Computed values

Within OFR2, a (010) slab of Mg2CuNiGe2 (Ibam) (6.2 Å film) is found to have a calculated band gap of 0.0 eV.

Within DFT (PBEsol), a neutral Ta interstitial in TaWMoP3 (Pmm2) (48-atom cell) is found to have a density of states within about 0.4 eV of the Fermi level of 0.430 states/eV per atom.

orthorhombic magnesium germanium nitride (Pna2_1) was studied in DFT (PBEsol), where its hole mass (harmonic mean over directions) equals 0.594 m_e.

A (010) slab of Ga4AlAs5 (Cm) (6.0 Å film) was studied in r2SCAN meta-GGA, where its ionization potential equals 5.3 eV.

Ca3ZnCd3 (Imm2) was studied in optB88-vdW, where its density of states within about 0.4 eV of the Fermi level equals 0.654 states/eV per atom and its energy of mixing from Ca3Zn4 and Ca3Cd4 in the Immm structure equals 2.389 meV/atom.

Within DFT (PBEsol), a neutral Fe vacancy in Ta2FeB2 (P4/mbm) (30-atom cell) is found to have a mean outward shift of the defect site's first shell of neighbours of 0.063 Å and a largest shift of a host atom of 0.064 Å.

An isolated sheet of AgP2VS6 was studied in r2SCAN meta-GGA (remark: not the ground state), where its density of states within about 0.4 eV of the Fermi level equals 0.226 states/eV per atom, its spin polarisation near the Fermi level equals 60.27 % and its largest spin moment on one atom equals 1.809 μB.

Within HSE06 hybrid DFT, a (010) slab of CuZn3Ga (Cmcm) (23.0 Å film) (remark: doubtful) is found to have a work function of 3.9 eV.

Within r2SCAN meta-GGA, a neutral N-on-As antisite (next to 3 Al and 1 In) in InAl2N2As (Cm) (36-atom cell) is found to have a mean outward shift of the defect site's first shell of neighbours of -0.340 Å and a largest shift of a host atom of 0.413 Å.

Within r2SCAN+rVV10, a Ga-on-Pb substitution in PbRu2TiO6 (R3) (1 in 4) (remark: doubtful: it includes the strain energy of another functional's geometry) is found to have a substitution energy of -1.5 eV.

Within HSE06 hybrid DFT, a (101) slab of Ni5Cu (P4/mmm) (9.6 Å film) is found to have a net magnetic moment of 0.7 μB per atom.

Nb8Zr (C2/m) was studied in r2SCAN meta-GGA, where its lattice constant a equals 10.54 Å, its lattice constant b equals 10.02 Å, its lattice constant c equals 3.318 Å, its density equals 8.317 g/cm³, its mean distance to the nearest neighbour equals 2.798 Å and its mean distance from Zr to its 8 nearest neighbours equals 2.974 Å.